Calculated properties

When hexagonal Ga2Pt4VZr (space group P-6m2, No. 187) (1 + 1 superlattice) is calculated with DFT (r2SCAN), the volume is 16.3 Å³/atom.